DFT results

NiWF6 (space group R-3) was studied in r2SCAN (remark: without LO-TO splitting), where its top zone-centre optical mode equals 606 1/cm.
tetragonal HfSc2Au (space group P4/mmm) was studied in HSE06, where its computed band gap equals 0.00 eV.
BeCd4Se5 (space group I-4) was studied in r2SCAN, where its atomic volume equals 26.0 Å³ per atom.
rhombohedral NaTlTe2 (space group R-3m) was studied in PBEsol+D3, where its computed band gap equals 0.00 eV.